DFT results

| Formula | Space group | System | Method | Result | expt. |
|---|---|---|---|---|---|
| h-MgO(10-10) surface | P63/mmc, No. 194 | 15.1 Å film | HSE06@PBE | calculated direct band gap 4.684 eV | bulk MgO (Fm-3m): band gap 7.7 eV (direct, optical) |
| ordered InSe0.5S0.5 | R3m, No. 160 | freestanding sheet, 2 layers | LDA | conduction-band effective mass 0.17 mₑ | - |